NbIrAgPt [Pmmm] was studied in r2SCAN meta-GGA, where its volume per atom equals 15.8 Å³ per atom.
ordered GeSe0.5Te0.5 [R3m, rhombohedral] was studied in DFT-LDA, where its volume per atom equals 25.1 Å³ per atom.